First-principles data

Within RPBE//r²SCAN+rVV10, the etch step CH3Cl(g) → CH3 (on 2 Cu) + Cl (on 2 Cu) (CH3Cl breaking its C-Cl bond) on bare copper (110) facet (1.08 nm² cell) (remark: not checked against measurements) is found to have an adsorption energy before reaction (negative if bound) of 0.19 eV and a reaction energy (from the separated reactants to the product) of -0.98 eV.
Within HSE06 on r²SCAN geometries, an In atom (neighbours O at 2.07, 2.07, 2.16, 2.19 and 2.37 Å; nearest metal In at 3.31 Å; 2.62 Å from the defect) at an O vacancy (charge +1; the missing O was bonded to 4 In; nearest metals In at 2.1 Å, In at 2.2 Å, In at 2.6 Å, In at 2.6 Å and In at 3.7 Å) in amorphous In-Ga-Zn oxide (In:Ga:Zn = 3:1:1) (remark: a learned potential made the glass; it may ionize in a larger cell; this form is never the stable one in HSE06) is found to have a net s spin on the atom (in its PAW sphere) of 0.005 electrons, a net p spin on the atom (in its PAW sphere) of 0.001 electrons and a net d spin on the atom (in its PAW sphere) of 0.001 electrons.
Within HSE06 on r²SCAN geometries, an O vacancy holding one H (charge 0; as H on metal; the missing O was bonded to 2 Ga and 2 Zn; nearest metals Zn at 1.9 Å, Ga at 2.1 Å, Ga at 2.1 Å, Zn at 2.3 Å and Zn at 3.2 Å) in amorphous Ga-Zn oxide (Ga:Zn = 1:1) (remark: not checked against measurements; a learned potential made the glass; this form is never the stable one in HSE06) is found to have a standard deviation of the whole ESR pattern from In, Ga and H hyperfine splittings of 17.9 mT, a standard deviation of the whole ESR pattern from In, Ga and H hyperfine splittings (without the nucleus that adds most) of 2.0 mT and a participation ratio of the spin (as a share of a cell of about 160 atoms) of 0.038.
Within PBE0-D3(BJ)/SMD//B3LYP-D4 with no outer waters, the aqueous conversion of [MoF2(OH)4]²⁻ (octahedral, triplet) to [MoOF2(OH)2]²⁻ (trigonal bipyramidal, singlet) (balanced by liquid water) (remark: not checked against measurements) is found to have a standard Gibbs energy change at 25 °C of 41.7 kJ/mol.
the gas-phase reaction Ni(CO)3(NCMe) → Ni(CO)2(NCMe) + CO (NCMe: acetonitrile) was studied in a collision-limit estimate on ωB97M-V//PBE0-D3(BJ) (remark: not checked against measurements; unsure, as CCSD(T) disagrees), where its log10 of an upper bound on the high-pressure rate constant in s⁻¹ (200 °C) equals 8.7, its log10 of an upper bound on the high-pressure rate constant in s⁻¹ (300 °C) equals 10.4 and its log10 of an upper bound on the high-pressure rate constant in s⁻¹ (400 °C) equals 11.5.
Ru(CH2C(CH)CH2) adsorbed on Ru(0001) precovered with 11.8 O per nm² (1.02 nm² cell) was studied in rev-vdW-DF2 (remark: this method missed its lab check on clean surfaces; it binds differently on the clean surface), where its change in adsorption energy from the clean surface (positive if weaker) equals 2.19 eV.
Within LAK on r²SCAN geometries, an In atom (bonded to 5 O; 2.80 Å from the defect) at interstitial H (charge -1; as a hydroxyl; nearest metals In at 2.5 Å, Ga at 2.6 Å, In at 2.8 Å, In at 2.8 Å and Zn at 2.9 Å) in low-density a-InGaZnO₄ (ρ = 5.53 g/cm³) (remark: such values missed their lab check, which had only other elements; a learned potential made the glass; it may ionize in a larger cell; metals trap two of the electrons, and in HSE06 such forms are almost never as stable as charge +1) is found to have a quadrupole coupling C_Q of ¹¹⁵In of 160 MHz.
Within GGA-PBEsol, the band of the rock of CH3 bonded to N (the highest in wavenumber of 3 such; one mode per cell) at the reacting site after the step SiMe3(NMe2) → SiMe3* + NMe2* on bare monoclinic HfO2(-111) (1.3 nm² cell) (remark: not checked against measurements; the product may have lower forms) is found to have an infrared intensity (per cell, field normal to the surface) of 5.0 km/mol.